Computed values

[r2SCAN+rVV10] alpha-CoI2 (P-3m1): magnetic moment = 0.0 μB/atom